DFT results

r2SCAN+rVV10 gives NiRu2W (P4/mmm, tetragonal) (uniaxial [001] strain of +2%) a volume per atom of 13.3 Å^3/atom.
r2SCAN+rVV10 predicts that ordered MgMnSi0.5Ge0.5 (Imma, orthorhombic) (remark: not the ground state) has a formation energy from the elements of -0.26 eV/atom.
BLYP gives Mg2GeSe4 (Fd-3m) (at 4.5 GPa) (remark: without LO-TO splitting) a top zone-centre optical mode of 304 cm^-1.
PET-OMat-S (machine-learned potential) predicts that ordered In0.2Ga0.8N (R3m, rhombohedral) has a volume per atom of 12.6 Å^3/atom.
hybrid DFT (HSE06) gives hexagonal VCsCl3 (P63/mmc, hexagonal) (remark: not the ground state) a unit-cell edge length a of 7.358 angstrom, a c lattice constant of 6.261 angstrom, a crystal density of 3.283 g cm⁻³ and an average nearest-neighbor distance of 2.737 angstrom. As measured, it has a = 7.23, c = 6.03 Å (hexagonal, CsNiCl3 type).
PBE0+SOC predicts that CsCuSe (Cmcm) (-1.2% uniaxial strain along [100]) has a volume per atom of 37.4 Å^3/atom.
DFT (r2SCAN) gives Rh2NiAl3 (P4/mmm) a ρ_0λ along c of 11.96 10⁻¹⁶ Ω m².
DFT-PBEsol predicts that Cd6SeTe5 (P-4m2, tetragonal) has a Debye temperature (elastic) of 163.2 K.
DFT (r2SCAN) predicts that SrNiSi (P4/nmm) (+1% biaxial strain in the (001) plane) has a lowest optical-branch frequency at the BZ center (negative for an imaginary mode) of 81.68 cm^-1.
PET-OMAD-S (machine-learned potential) gives BaSb2B2O7 (R32, rhombohedral) a lowest optical-branch frequency at the BZ center (negative for an imaginary mode) of 58.09 cm^-1.
PET-OMAD-S+D3(BJ) (machine-learned potential) predicts that Ba2AlTaO6 (Fm-3m) has a volume per atom of 12.3 Å^3/atom.
MS1 gives CaMg5Sb4 (P-3m1) an effective mass of electrons of 0.28 m_0.